First-principles data

crystal, space group, system, method, remark, result
cubic YSc7, "Fm-3m, #225", "neutral scandium vacancy (next to 10 Sc and 2 Y), 32-atom cell", DFT (PBEsol), -, DOS near EF (about ±0.4 eV) 1.801 states/eV per atom
cubic Ba2ZrMnO6, "Fm-3m, #225", -, LDA+U, not the ground state; doubtful, directionally averaged hole effective mass (harmonic mean) 1.180 m_e
(100)-oriented orthorhombic CsPb2Cl5 surface, "Immm, #71", 6.5 Å film, HLE16, -, IP 7.65 eV
orthorhombic Ti2Mn3PdCd2, "Fmmm, #69", -, PET-OMat-S (machine-learned potential), doubtful: the cell and its end members may not have kept one structure, ΔE_mix vs. P4/mmm TiMn2Cd and P4/mmm TiPd2Cd 15.05 meV per atom
monoclinic Hf2Se3Te, "P2/m, #10", "neutral antisite tellurium on the selenium sublattice (site 3 of 3), 24-atom cell, from the pure elements", r2SCAN+D3(BJ)+SOC, doubtful: it includes the strain energy of another functional's geometry, E_f 0.91 eV
(110)-oriented orthorhombic La3Pd2Au3 surface, "Cmcm, #63", 7.7 Å film, r2SCAN meta-GGA, -, γ_surf 1.11 J m⁻²
SrSn2O3, Cmcm, -, SCAN, -, directionally averaged hole effective mass (harmonic mean) 0.248 m_e
NbAlC, P4/nmm, "neutral Al vacancy, 48-atom cell, from the pure elements", DFT (PBEsol), -, E_f 0.83 eV
Ta4CuTe4Se4, F-43m, "neutral Se-on-Te antisite, 52-atom cell", optB86b-vdW, -, DOS near EF (about ±0.4 eV) 0.699 states/eV per atom
HfZrIr6Ge8, Cm, -, DFT-LDA, -, DOS near EF (about ±0.4 eV) 0.474 states/eV per atom
tetragonal Hf3Si, "I4/mmm, #139", "neutral hafnium vacancy (site 1 of 2), 36-atom cell, Hf-rich", PET-OMat-S (machine-learned potential), -, E_f 1.55 eV
tetragonal Nb7V, "I4/mmm, #139", -, r2SCAN meta-GGA, -, lattice constant a 4.619 Å; lattice constant c 13.09 Å
cubic B4As3P, "P-43m, #215", -, DFT (PBEsol), -, bulk elastic modulus 148 GPa
monoclinic Sr2IrGaO6, "C2/m, #12", "neutral strontium vacancy, 30-atom cell", r2SCAN meta-GGA, doubtful, average displacement of first-nearest-neighbor atoms away from the defect site 0.070 Å; largest displacement of a host atom 0.167 Å
cubic RhPtNiGa, "F-43m, #216", -, DFT (PBEsol), -, ΔEf -0.37 eV per atom
BaSrSnGe, C2, -, r2SCAN+rVV10+SOC, -, DOS near EF (about ±0.4 eV) 0.367 states/eV per atom